With transition-state theory on HSE06-D3(BJ)//r2SCAN+rVV10, we obtain for the reaction [C5H5N]* + Ru(tmm)(CO)3 → [C5H5N]Ru(tmm)(CO)2* + CO (Ru(tmm)(CO)3 = tricarbonyl(trimethylenemethane)ruthenium) at a full inhibitor layer of pyridine (bound by pyridine → C5H4N* + H*; 2.0 per nm²), less one molecule per cell, on OH-terminated a-MoO$_3$ (4.1 OH/nm²) as a model for molybdenum native oxide (1.46 nm² cell, gas at 10 Pa) (remark: not checked against measurements; a structure isn't fully relaxed; from a constrained structure, not a true saddle; one patch of a glass that a learned potential made; with estimated vibrations) a log10 of the forward rate constant from the adsorbed state (s⁻¹) at 250 °C of -10.5.
With r2SCAN+rVV10, we obtain for the reaction [C7H7N]H* + Hf(NMe2)4 → [C7H7N]Hf(NMe2)3* + HNMe2 (Hf(NMe2)4 = tetrakis(dimethylamido)hafnium) at a full inhibitor layer of p-toluidine (bound by toluidine + OH* → C7H8N* + H2O; 4.2 per nm²), less one molecule per cell, on a-HfO$_2$ slab with 6.7 surface OH per nm² (1.19 nm² cell) (remark: not checked against measurements; an unconfirmed saddle; one patch of a glass that a learned potential made; other bonds change too) an E$_{TS}$ relative to the separated reactants of 1.10 eV and a transition-state energy relative to the adsorbed state of 2.05 eV.